PBEsol predicts that Pt substituting for Ni in Fe3Co3Ni2 (R-3m) (12.5% Pt) has a DOS within ~0.4 eV of EF of 1.301 states/eV per atom, a spin polarization P close to the Fermi level of -32.24 %, a net spin magnetic moment per cell of 53.48 μB and a highest spin moment of any atom of 2.591 μB.
r²SCAN+rVV10 predicts that orthorhombic Pt₂MoSi₃ (Pmc2₁) has a DOS within ~0.4 eV of EF of 0.194 states/eV per atom.
LDA predicts that neutral antisite Ge on the Ti sublattice in rhombohedral Ti₂CGe (R3̄m) (28 atoms/cell) has a DOS within ~0.4 eV of EF of 0.472 states/eV per atom.
r²SCAN+D4 gives a neutral S-site vacancy in tetragonal CdYb₂S₄ (I4₁/amd) (28 atoms/cell) (remark: doubtful: the average over energy may be far from the value at the Fermi level itself, and can even change the other way) a DOS within ~0.4 eV of EF of 3.489 states/eV per atom.
LDA gives monoclinic Hf₆CN₅ (C2/m) a DOS within ~0.4 eV of EF of 0.266 states/eV per atom.
r2SCAN gives a Li-on-Pt substitution in hexagonal Pt₂B (P6₃/mmc) (dopant: Li, 25%) a DOS within ~0.4 eV of EF of 0.373 states/eV per atom.
r2SCAN gives cubic RhMo₃ (Pm3̄n) a DOS within ~0.4 eV of EF of 1.127 states/eV per atom, a shear modulus (VRH average) of 104.3 GPa, an E_Hill of 278.2 GPa, a C11 of 510.3 GPa, a C12 of 164.1 GPa and a C44 of 73.33 GPa.
r2SCAN gives a neutral C-site vacancy in hexagonal NbZr₃C₂N₂ (P6̄m2) (32 atoms/cell) a DOS within ~0.4 eV of EF of 0.295 states/eV per atom.